Calculated properties

## K2MnC2O6 [Fdd2]
PBE+U results
lattice parameter a: 11.99 Å
b-axis length: 17.81 Å
c: 6.737 Å

## 10H-ZnS [P63mc], -0.8% biaxial strain in the (10-10) plane
PET-MAD-S 1.6 (machine-learned potential) results
E_strained − E_unstrained: 0.993 meV/atom
mean biaxial stress (tension positive): -1.053 GPa